Ag6Al (space group R-3) / LDA / lowest optical phonon at the zone centre (negative if imaginary): 89.44 cm⁻¹
VAu (space group P21/m) / PBEsol / lowest optical phonon at the zone centre (negative if imaginary): 35.93 cm⁻¹
Ag4Al5 (space group P-1) / EAM (force field) / lowest optical phonon at the zone centre (negative if imaginary): 64.62 cm⁻¹
MnCo3Ga4 (space group P4/mmm) / PET-OMat-S (machine-learned potential) / lowest optical phonon at the zone centre (negative if imaginary): 79.51 cm⁻¹
Ca3Ir2Ge4 (space group C2/m) / PBEsol / lowest optical phonon at the zone centre (negative if imaginary): 72.05 cm⁻¹
Nb2Sn3 (space group Cmce) / PBEsol / lowest optical phonon at the zone centre (negative if imaginary): 41.58 cm⁻¹
MgAu5Cu4 (space group P4/mmm) / PET-OMat-S (machine-learned potential) / lowest optical phonon at the zone centre (negative if imaginary): 42.73 cm⁻¹
Pb4SnSeTe4 (space group I4mm) / PBEsol / lowest optical phonon at the zone centre (negative if imaginary): -27.05 cm⁻¹
MnRuCoSi (space group F-43m) / PBEsol / lowest optical phonon at the zone centre (negative if imaginary): 228.9 cm⁻¹
SrPtZn (space group Pnma) / SevenNet-l3i5 (machine-learned potential) / lowest optical phonon at the zone centre (negative if imaginary): 45.33 cm⁻¹
Ca3Mg4La (space group P4/mmm) / PBEsol / lowest optical phonon at the zone centre (negative if imaginary): 62.09 cm⁻¹
AuSn5P4 (space group I4/mmm) / r²SCAN / lowest optical phonon at the zone centre (negative if imaginary): 39.57 cm⁻¹
La5Ag3 (space group P4/mmm) / MACE-MPA-0 (machine-learned potential) / lowest optical phonon at the zone centre (negative if imaginary): 29.27 cm⁻¹
In5Al (space group Cmmm) / PBEsol / lowest optical phonon at the zone centre (negative if imaginary): 26.26 cm⁻¹
LiNbFeSn (space group F-43m) / SevenNet-l3i5+D3(BJ) (machine-learned potential) / lowest optical phonon at the zone centre (negative if imaginary): 118.8 cm⁻¹
SnPtS3Se (space group Cm) / rVV10 / lowest optical phonon at the zone centre (negative if imaginary): 48.12 cm⁻¹
HgZnSSe (space group Pm) / Stillinger-Weber (force field) / lowest optical phonon at the zone centre (negative if imaginary): 56.73 cm⁻¹
Cr4AuGaC2 (space group P-6m2) / r²SCAN / lowest optical phonon at the zone centre (negative if imaginary): 59.42 cm⁻¹
BaSr2Sc2O6 (space group I4/mmm) / rigid-ion Morse (force field) / lowest optical phonon at the zone centre (negative if imaginary): 59.22 cm⁻¹
HfTa2Ge2 (space group P4/mbm) / PBEsol / lowest optical phonon at the zone centre (negative if imaginary): 87.67 cm⁻¹
Zr3Ni (space group Cmcm) / EAM (force field) (remark: doubtful: it relaxed to a cell whose proportions differ from the given one's by over 8%) / lowest optical phonon at the zone centre (negative if imaginary): 76.53 cm⁻¹
BiSbSe2Te (space group R3m) / PET-OMat-S+D3(BJ) (machine-learned potential) / lowest optical phonon at the zone centre (negative if imaginary): 48.70 cm⁻¹
TiTaWAl (space group F-43m) / PBEsol / lowest optical phonon at the zone centre (negative if imaginary): 148.6 cm⁻¹
ZrNbMn4 (space group P-3m1) / PET-OMat-S (machine-learned potential) / lowest optical phonon at the zone centre (negative if imaginary): 80.63 cm⁻¹